Simulation summary

Crystal & Case & Method & Remark & Result \\
\hline
gas-phase VCl4 + BH3 ligand-exchange product complex before dissociation into VHCl3 and BH2Cl & doublet & ωB97X-D3(BJ) & - & net spin population on the first reactant's atoms 1.00 \\
polar o-ZrO$_{2}$ (Pca21) with 12.5% Al on the cation sublattice, 3.12% compensating vacancies on the O sublattice and sequential dopant filling of neighboring cation planes normal to the a axis & stress-free, Zr28Al4O62 cell, uniform polarization reversal with oxygen crossing the cation planes, through Pbcm & r2SCAN+rVV10 & the polar phase is strongly distorted & volume per cation site (at the transition state) 32.41 Å³; theoretical band gap (at the transition state) 3.27 eV \\
hydroxylated anatase TiO2(001), with 4.7 terminal OH per nm² & surface Ti atom (bonded to 5 O, and to O of the adsorbate; 1.6 Å below the adsorbate-free surface's top heavy atom) beside the adsorbed product of the step OH* + HCOOH → O2CH* + H2O, coverage 0.78 per nm² & HSE06 ΔSCF on r2SCAN+rVV10 geometries & the real surface's full reconstruction is left out; the product may have lower forms; less sure for a transition metal in a compound & core-level Ti 2p3/2 binding-energy shift (relative to the substrate's own line) 0.12 eV \\
reaction of Al(N(CH$_{3}$)$_{2}$)2* with ZrBr$_{4}$* to Al(N(CH$_{3}$)$_{2}$)2Br* + ZrBr$_{3}$* on the Al-terminated (110) face of D023 ZrAl$_{3}$ & - & r2SCAN+rVV10//rev-vdW-DF2 & the same calculation in rev-vdW-DF2 missed its lab check & activation barrier from the separately adsorbed reactants 0.67 eV \\
reaction Hf(CH3O)(MeCp)2(CH2)* → Hf(CH3O)(MeCp)2* + CH2* on Si-terminated HfSi(210) (axes b < c < a) & - & rev-vdW-DF2 & - & Hf-C distance in the transition state (breaking bond) 3.85 Å; magnitude of the transition state's imaginary frequency (rigid slab) 226 cm-1; net Bader charge on the adsorbate in the transition state -0.65 e; zero-point correction to the forward barrier -0.07 eV \\
substitutional F on the Se site in a freestanding puckered SnSe monolayer & - & rev-vdW-DF2 & a carrier spreads over the cell; its spin or shape changed in this method; a lower bound, as the guest's own compounds aren't counted; not checked against measurements & formation energy when neutral (Sn-rich, with F from F2 gas) -2.36 eV; formation energy when neutral (Se-rich, with F from F2 gas) -1.67 eV \\
reaction Hf(CH3)2(Cp)* → Hf(CH3)2* + (Cp)* on Hf/N-terminated HfN(100) & - & harmonic transition-state theory on optB88-vdW//rev-vdW-DF2 & the same calculation in rev-vdW-DF2 missed its lab check on barriers; a much lower path may exist; no saddle, and the path may rise further & log10 of the forward rate constant in s⁻¹ (200 °C) -6.7; log10 of the forward rate constant in s⁻¹ (300 °C) -3.1; log10 of the forward rate constant in s⁻¹ (400 °C) -0.7; log10 of the backward rate constant in s⁻¹ (300 °C, per site at unit coverages) -0.4 \\
Ni(111) (clean surface) & ordered monolayer of the phosphonic acid C6H7O3P (R-PO(OH)2 → RPO3H* + ½ H2, R = phenyl), 4.81 molecules per nm², 2 per cell & BEEF-vdW on rev-vdW-DF2 geometries & not checked against measurements & reaction energy per molecule (from the uncoated surface and the gas, negative if favourable) -0.97 eV; work function of the uncoated surface 5.27 eV \\
outdiffusion of atomic nitrogen at the silicon/titanium-terminated TiSi(210) surface & axes b < c < a, the most weakly bound atom of an adsorbed layer of 5.1 N atoms/nm² (5 per cell), with the others left on the surface, from its most stable site up to 2.15 Å deep to that on the surface & rev-vdW-DF2 & not checked against measurements & overall barrier (without zero-point energy) 0.85 eV; zero-point correction to the barrier -0.02 eV; rate prefactor (300 °C) 6.8e+12 s⁻¹ \\
gas-phase dissociative ionization e⁻ + V(O)Et3 → V(O)Et2 + C2H5⁺ + 2 e⁻ & - & r2SCAN-D4//ωB97X-D3(BJ) & not checked against measurements & thermochemical threshold energy at 0 K 10.37 eV \\
hydroxylated α-Al2O3(0001), with 15.3 bridging OH per nm² & band of the skeletal bend at C bonded to O and Ru (mixed with the skeletal bend at C bonded to three C and Ru; skeletal bend at Ru bonded to six C and O; the 3rd highest in wavenumber of 3 such; one mode per cell) at the reacting site after the step Ru(dmbd)(CO)3 → Ru(dmbd)(CO)2* + CO (dmbd = 2,3-dimethylbutadiene), 1.4 nm² cell & PBEsol & such values missed their lab check in r2SCAN+rVV10; the product may have lower forms; less sure, as it couples to atoms that were held & harmonic wavenumber 417 cm-1 \\
amorphous indium-zinc oxide (2:1 In:Zn) & O atom (bonded to 4 In and 1 Zn; to 3 In and 1 Zn without the defect; 3.01 Å from the defect) at an O vacancy holding one H (charge +1; as H on metal; the missing O was bonded to 2 In and 1 Zn; nearest metals Zn at 1.8 Å, In at 2.1 Å, In at 2.6 Å, In at 3.7 Å and Zn at 3.8 Å) & HSE06 on r2SCAN geometries & such values missed their lab check; a learned potential made the glass; includes a lasting rearrangement of the glass; the sign means little, as η is near 1 & quadrupole coupling C_Q of ¹⁷O 1.40 MHz \\